When monoclinic In8BeY7Te16 in C2 is calculated with r²SCAN, the modulus of rigidity (G) is 20 GPa and the modulus of elasticity in tension is 49 GPa.

When orthorhombic Cu11Sb3 in Amm2 is calculated with r²SCAN, the modulus of rigidity (G) is 38 GPa and the modulus of elasticity in tension is 102 GPa.

When orthorhombic SnHf3N in Cmcm is calculated with DFT-LDA, the modulus of rigidity (G) is 60 GPa and the modulus of elasticity in tension is 161 GPa.

When tetragonal ZnHg2MgSe4 in I-4 is calculated with r²SCAN+rVV10, the modulus of rigidity (G) is 17 GPa and the modulus of elasticity in tension is 46 GPa.